According to SevenNet-0 (machine-learned potential), Sc2InGaO6 (P-3m1) ((0001) biaxial strain, ε = +1%) has an E_strain of 2.899 meV atom⁻¹ and an average in-plane normal stress (+ tensile, − compressive) of 3.616 GPa.

At the rigid-ion Morse (force field) level, scandium orthoaluminate (Cm) (-1.6% [100] uniaxial strain) shows an E_strain of 1.295 meV atom⁻¹ and a uniaxial tensile stress (negative in compression) of -2.464 GPa.

According to PBE+D3(BJ), NbW3Se8 (Imm2) (+2% (010) biaxial strain, out-of-plane dimension fixed) has an E_strain of 10.74 meV atom⁻¹ and an average in-plane normal stress (+ tensile, − compressive) of 4.191 GPa.

According to PET-OMat-S (machine-learned potential), BST 50/50 (Fm-3m) (-1.5% [111] uniaxial strain) has an E_strain of 2.511 meV atom⁻¹ and a uniaxial tensile stress (negative in compression) of -4.274 GPa.

At the PBE+D3(BJ) level, Ga4TeSeS2 (P3m1) (-3% (0001) biaxial strain, out-of-plane dimension fixed) shows an E_strain of 18.00 meV atom⁻¹ and an average in-plane normal stress (+ tensile, − compressive) of -4.062 GPa.

At the DFT (PBEsol) level, A-type lanthanum(III) oxide (+3% [11-20] uniaxial strain, lateral dimensions fixed) shows an E_strain of 8.703 meV atom⁻¹ and a uniaxial tensile stress (negative in compression) of 5.940 GPa.

According to PET-OMAD-S (machine-learned potential), InAlAs2 (P3m1) (+2.4% [0001] uniaxial strain) has an E_strain of 4.613 meV atom⁻¹ and a uniaxial tensile stress (negative in compression) of 2.439 GPa.

According to SevenNet-l3i5 (machine-learned potential), CrMnSi2 (P21) (+2% [010] uniaxial strain) has an E_strain of 2.864 meV atom⁻¹ and a uniaxial tensile stress (negative in compression) of 3.834 GPa.